Compound & Space group & Case & Functional & Remark & Result \\
\hline
breaking of the Si-O bond in a cluster model of SiO2, Si(OH)3-OSi(OH)3, by HF with H3O⁺ participation in the aqueous phase & - & 3 additional explicit water molecules, 1 M preassociated etchant, associative pathway & DLPNO-CCSD(T)/CBS//B3LYP-D4 plus ωB97M-V/SMD solvation & this method missed its lab check & Gibbs free energy of the third intermediate (adduct) relative to the separated reactants at 25 °C 38.0 kJ/mol; product-complex free energy at 25 °C, referenced to the free reactants 7.6 kJ/mol \\
bixbyite In2O3 & Ia-3 & complex of O-site F and O-site N, minimum-energy configuration at every charge state & HSE06 hybrid DFT & not checked against measurements & relaxation volume in charge state +1 with the Fermi level at the valence band maximum 4.8 Å^3; ΔV_rel (q = +1, E_F = E_C) 10.7 Å^3 \\
the gas-phase reaction Si(CH2Ph)F3 → SiF3 + CH2Ph & - & - & a collision-limit estimate on PBE0-D3(BJ) & not checked against measurements & upper-bound log10 k(p→∞) at 200 °C, with k in s⁻¹ -19.2; upper-bound log10 k(p→∞) at 300 °C, with k in s⁻¹ -12.4; upper-bound log10 k(p→∞) at 400 °C, with k in s⁻¹ -7.6 \\
a-InGaZnO4 obtained at a quenching rate of 3 K ps⁻¹ & - & O atom (bonded to 2 In and 2 Zn at 1.97 to 2.30 Å), melt-quench model no. 3, without defects & r2SCAN with semicore states & such values missed their lab check; a learned potential made the glass & ¹⁷O quadrupole coupling constant (C_Q) 2.31 MHz \\
adsorbed CHCCHCHC on ε-TaN(10-11) (N termination) & - & - & optB88-vdW//rev-vdW-DF2 & the same calculation in rev-vdW-DF2 missed its lab check & formation energy w.r.t. CH4(g) + H2(g) 4.70 eV \\
hexagonal GaN & - & O interstitial defect, lowest-energy structure on the migration pathway & HSE06 hybrid DFT & a rival form or path lies close; not checked against measurements & algebraically smallest eigenvalue of P_ij, the elastic dipole tensor, in the 0 charge state (positive if the crystal expands) 7.0 eV; middle principal value of the elastic dipole tensor P_ij at q = 0 (positive = expands the crystal) 12.5 eV; largest principal value of the elastic dipole tensor in charge state 0 (positive for lattice expansion) 19.2 eV \\
gas-phase reaction Al(CH2CHCH2)(CH3)2 → Al(CH3) + CH3CH2CHCH2 & - & - & CCSD(T)//PBE0-D3(BJ) & the same calculation in ωB97M-V missed its lab check on main-group barriers & single-step activation enthalpy at 298 K 249.2 kJ/mol \\
Mg at the coincidence interface of Cu(111) with Ti-terminated TiN(111) & - & one solute atom per 0.66 nm², matched at 4:3 surface cells, rotated by 30°, TiN strained by -2.4% and -2.4% & r2SCAN meta-GGA & this method missed its lab check; an idealized interface, with no sites tried inside the TiN; the conductor would break within itself first & Rice-Wang strengthening energy per solute atom (positive = strengthening, negative = embrittling), solute remaining on the Cu surface -0.59 eV; work of separation with solute minus that without, per area (solute on the Cu side of the fracture) -0.14 J/m^2 \\
the reaction Ta(C2H5)I4* → TaI4* + C2H5* on Al-terminated Al3Ta(110) & - & - & RPBE//rev-vdW-DF2 & - & E_TS − E_IS, with the adsorbed reactant as initial state 0.23 eV \\
free pair of neutral manganese and rhodium atoms & - & pair potential normalized to the Coulomb repulsion of the bare nuclei, lowest electronic state obtained & scalar-relativistic r2SCAN & not checked against measurements & Coulomb screening factor for atoms 1.2 Å apart 0.00275; Coulomb screening factor for atoms 1.3 Å apart 0.00172; Coulomb screening factor for atoms 1.4 Å apart 0.00105; Coulomb screening factor for atoms 1.5 Å apart 0.000583; Coulomb screening factor for atoms 1.6 Å apart 0.000250; Coulomb screening factor for atoms 1.8 Å apart -0.000101 \\
β-Si3N4 & P63/m & Hg on Si's site, in its lowest form at each charge & HSE06 hybrid DFT & not checked against measurements & relaxation volume of the defect with charge 0 15.9 Å^3 \\
one lead atom on free-standing graphene with a six-atom hole (one ring) whose 6 rim atoms are replaced by nitrogen & - & - & r2SCAN+rVV10 & not checked against measurements; the atom falls into the opening, which then holds it; leaving the opening costs more & ΔE‡ for passage through the sheet, relative to the landing site 0.00 eV \\
H2 adsorbed on Rh(111) precovered with 7.9 O per nm² & - & 1.01 nm² cell & r2SCAN+rVV10//rev-vdW-DF2 & the same calculation in rev-vdW-DF2 missed its lab check on clean surfaces; it may split as it lands; the slab's lower magnetic state isn't used; it binds differently on the clean surface & weakening of adsorption relative to the clean surface (positive if weaker) 0.57 eV \\
the first transition state in the aqueous oxidation of the Si-H bond of Si(SiH3)2F-H (a cluster model of silicon) by H2O2 & - & 3 further explicit waters, etchant at 1 mol/L, multistep oxidation; at this point: Si-O forms and H transfer & B3LYP-D4/C-PCM & - & d(Si–H) for the bond to the leaving group 1.484 Å; magnitude of the imaginary frequency ν‡ 396 cm⁻¹; r(Si–O, forming) 1.992 Å; angle θ between the incipient bond and the bond to the leaving group (LG) 85 deg \\
diamond-cubic Ge & Fd-3m & substitutional Se impurity, charge q = 0, n_def = 1×10²⁰ cm⁻³ & HSE06 (partly with r2SCAN force constants) + T-matrix and Boltzmann transport & the same calculation in r2SCAN missed its lab check; rough, as its electronic state depends on the k-points; the force constants are rough & lattice thermal conductivity reduction at 300 K 43 %; 300 K thermal resistivity rise due to defects 11 m K/kW \\
zinc blende Al0.75Sc0.25N with Be on 6.25% of the cation sites and compensating vacancies on 2.08% of the N sites & - & stress-free, one quasi-random Al33Sc12Be3N47 cell & HSE06 on r2SCAN+rVV10 geometries & this method missed its lab check & calculated energy band gap (counting any defect levels) 2.43 eV \\
free-standing 2H-MoTe2 monolayer with an adsorbed Mo atom & - & - & r2SCAN+rVV10 + spin-orbit coupling & the same atoms are lower as another defect; such values missed their lab check & ε(0/1+) − E_v 0.45 eV; E_c − ε(0/1+) 0.58 eV; absolute (+1/0) transition level (vacuum level = 0) -4.49 eV; ε(1-/0) − E_v 1.30 eV; E_c − ε(1-/0) -0.26 eV; absolute (0/-1) transition level (vacuum level = 0) -3.64 eV \\
an isolated pair of neutral Mg and Fe atoms & - & lowest electronic state found, spin-unrestricted & scalar-relativistic LDA & unlike r2SCAN's & net number of unpaired electrons at 1 Å 0.00; net number of unpaired electrons at 1.1 Å 0.00; net number of unpaired electrons at 1.5 Å 2; net number of unpaired electrons at 1.6 Å 2 \\
gaseous Al(CH3O)(CH3)2 & - & 10 Pa in N2 carrier gas at 100 Pa & unimolecular rate theory on ωB97M-V//PBE0-D3(BJ) & this method missed its lab check on main-group rates & log10 of the total unimolecular decomposition rate constant in s⁻¹ at 100 °C, one-step channels -14.3; log10 of the total unimolecular decomposition rate constant in s⁻¹ at 200 °C, one-step channels -8.5; log10 of the total unimolecular decomposition rate constant in s⁻¹ at 300 °C, one-step channels -4.7; log10 of the total unimolecular decomposition rate constant in s⁻¹ at 400 °C, one-step channels -2.0; thermal decomposition temperature, defined by k = 0.01 s⁻¹ for total one-step unimolecular decomposition 400 °C \\
tetragonal (P4mm) BaTiO3(001) sandwiched between short-circuited Ir(001) electrodes & - & 16 cation planes thick, ending in TiO2 below and BaO above, fcc Ir strained to fit the film, abrupt single-domain model, polarized toward the top interface & r2SCAN+rVV10 & not checked against measurements & out-of-plane polarization ratio P_mid-film/P_bulk 113 % \\
4H-SiC & - & complex of a Si antisite on the C site and a C vacancy, 4H, q = +1, S = 1/2, C(k)–C(k) sites, approx. C1 symmetry & r2SCAN on HSE06 geometries & - & net unpaired spin on all carbon atoms combined 0.35 electrons; net unpaired spin on all silicon atoms combined 0.65 electrons \\
amorphous-phase HfO2, θ(F) = 6.7 nm⁻² & - & reaction Hf* + 4 F* + 3 H(Me2amd)(g) → Hf vacancy + HfF(Me2amd)3(g) + 3 HF(g) (Me2amd = N,N'-dimethylacetamidinate) at a top Hf atom (originally bonded to 5 F and 1 O), 1.19 nm² supercell & rev-vdW-DF2//r2SCAN+rVV10 & r2SCAN+rVV10 missed its lab check on which materials etch; one patch of a glass that a learned potential made; the surface is metastable, as it has a lower form & overall reaction energy per removed atom 4.72 eV \\
gaseous FeCl(CO)3 & - & name: tricarbonylchloroiron & ωB97M-V//ωB97X-D3(BJ) & - & contribution of iron 3d atomic orbitals to the molecular orbital holding the excess electron in the relaxed anion 68 %; contribution of carbon 2s atomic orbitals to the molecular orbital holding the excess electron in the relaxed anion 10 %; contribution of carbon 2p atomic orbitals to the molecular orbital holding the excess electron in the relaxed anion 8 %; contribution of chlorine 3p atomic orbitals to the molecular orbital holding the excess electron in the relaxed anion 7 %; r_rms (added-electron orbital, anion at its optimized geometry) 1.4 Å \\
graphite(0001) & - & one impact of a neutral 5 eV Ar atom, incident at 45° from the normal, on a line that passes 1.90 Å from C at the top and 1.47 Å from C at the top, slab at 0 K & r2SCAN molecular dynamics & not checked against measurements; the total energy wasn't well conserved; one trajectory, not a mean & kinetic energy retained by the reflected argon 2.76 eV; final-to-initial energy ratio of scattered Ar 55.2 % \\
bare Ru(0001) surface & - & reaction Pt(MeCp)Me3 → C9H15Pt* + H* (dissociative adsorption), 1.01 nm² supercell & r2SCAN+rVV10 & - & Bader partial charge of the reacting carbon atom at the transition state -0.09 e; Bader partial charge of the reacting hydrogen atom at the transition state 0.00 e \\
the gas-phase dissociation SiH(OEt)2 → Si(OEt)2 + H & - & - & r2SCAN-D4//ωB97X-D3(BJ) & not checked against measurements & bond dissociation energy at 0 K 1.93 eV \\
clean silicon (001) surface with a 2×1 reconstruction & - & reaction AsH2C(CH3)3(g) → AsHC(CH3)3* + H* (dissociative adsorption) at neighbouring atoms of two dimers in one row (bare Si and bare Si), 2.36 nm² supercell & transition-state theory on rev-vdW-DF2//r2SCAN+rVV10 & r2SCAN+rVV10 missed its lab check on barriers; the path was followed in a higher electronic state & log10 of the rate constant in s⁻¹ from the adsorbed state at 400 °C 11.2; log10 of the rate constant in s⁻¹ from the adsorbed state at 600 °C 11.6; log10 of the rate constant in s⁻¹ from the adsorbed state at 800 °C 11.8; log10 of the rate constant in s⁻¹ from the adsorbed state at 1000 °C 12.0 \\
free pair of neutral nitrogen and argon atoms & - & minimum-energy electronic state among those found & scalar-relativistic r2SCAN & - & energy of the HOMO with the atoms 0.1 Å apart -3.14 eV; energy of the HOMO with the atoms 0.125 Å apart -3.27 eV; energy of the HOMO with the atoms 0.15 Å apart -3.46 eV; energy of the HOMO with the atoms 0.2 Å apart -3.76 eV; energy of the HOMO with the atoms 0.25 Å apart -3.87 eV; energy of the HOMO with the atoms 0.3 Å apart -3.86 eV \\
gas-phase reaction AlH(CH3)Br → AlHBr + CH3 & - & - & a collision-limit estimate on PBE0-D3(BJ) with Lindemann falloff & not checked against measurements & lg(k_upper / s⁻¹) at 300 °C, 100 Pa of N2 -13.1 \\
free-standing (01-11) film of 8 cation layers cut from hexagonal (P-3m1) La2O3 & - & clean slab, indexed to a 3.9 × 3.9 × 6.1 Å bulk cell & r2SCAN+rVV10 & not checked against measurements & eff. coordination no., cation layer 1 from the surface, avg. of both faces 5.0; eff. coordination no., cation layer 2 from the surface, avg. of both faces 6.1; eff. coordination no., cation layer 3 from the surface, avg. of both faces 5.8; eff. coordination no., cation layer 4 from the surface, avg. of both faces 6.0 \\
gaseous BClI⁻ & - & singlet, anion of: chloroiodoboron & ωB97X-D3(BJ) & - & zero-point energy 0.067 eV \\
amorphous phase of In-Ga-Zn-O with 3:1:1 cation stoichiometry & - & O atom (neighbours Ga at 1.99 Å (which has 5 O), In at 2.11 Å (6 O), In at 2.15 Å (6 O), In at 2.24 Å (6 O)), defect-free quenched configuration #4, spectral broadening 1 eV, measured ZnO peak used as the energy calibration standard & r2SCAN with a full core hole & not checked against measurements; a learned potential made the glass & oxygen K-edge photoabsorption cross section at peak 1 of 2 1.34 Mb; oxygen K-edge photoabsorption cross section at peak 2 of 2 0.89 Mb \\